Calculated properties

[r2SCAN+rVV10] Sr4Te3Se (space group P2/c), (10-1) surface, ending in Sr4Te3Se over Sr4Te3Se: surface energy = 0.44 J/m2